First-principles data

a (11-20)-oriented Nb4InC2Bi surface (P-6m2) (8.1 Å film) was studied in DFT (LDA) (remark: doubtful: it includes the strain energy of another functional's geometry), where its surface energy γ equals 2.28 J m-2.

a (110)-oriented Ca4Au5In surface (P4/mmm) (5.0 Å film) was studied in hybrid DFT (HSE06) (remark: doubtful: it includes the strain energy of another functional's geometry), where its surface energy γ equals 0.54 J m-2.

Within DFT-PBEsol, a (110)-oriented Ir3Co4Pt surface (P4mm) (7.5 Å film) is found to have a surface energy γ of 2.91 J m-2.

Within BEEF-vdW, a (001)-oriented CrRu2 surface (C2/m) (12.0 Å film) (remark: doubtful: it includes the strain energy of another functional's geometry) is found to have a surface energy γ of 2.99 J m-2.

Within MACE-MPA-0 (machine-learned potential), a (100)-oriented BaSr2CaSb2O surface (I4mm) (7.4 Å film) is found to have a surface energy γ of 0.57 J m-2.

The (110) surface of IrRhAl2 (Fm-3m) (10.5 Å film) was studied in DFT (LDA) (remark: doubtful: it includes the strain energy of another functional's geometry), where its surface energy γ equals 2.15 J m-2.

Within r2SCAN+D3(BJ), a (100)-oriented ordered Ga0.2Al0.8P0.8As0.2 surface (Imm2) (7.8 Å film) (remark: doubtful: it includes the strain energy of another functional's geometry) is found to have a surface energy γ of 1.11 J m-2.

Within DFT (LDA), the (010) surface of TiNiCu2 (P21/m) (3.8 Å film) (remark: doubtful: it includes the strain energy of another functional's geometry) is found to have a surface energy γ of 2.17 J m-2.

Within DFT (r2SCAN), a (10-10)-oriented WTiC2 surface (P31m) (5.9 Å film) is found to have a surface energy γ of 2.34 J m-2.

Within PET-MAD-S 1.6 (machine-learned potential), a (010)-oriented La3Ru2Cu4 surface (C2/m) (8.4 Å film) is found to have a surface energy γ of 1.06 J m-2.

a (100)-oriented BeZnS2 surface (Pna21) (6.2 Å film) was studied in SCAN+rVV10 (remark: doubtful: it includes the strain energy of another functional's geometry), where its surface energy γ equals 0.64 J m-2.

a (10-11)-oriented Ni2Se3 surface (R-3c) (7.5 Å film) was studied in AM05 (remark: doubtful: it includes the strain energy of another functional's geometry), where its surface energy γ equals 0.80 J m-2.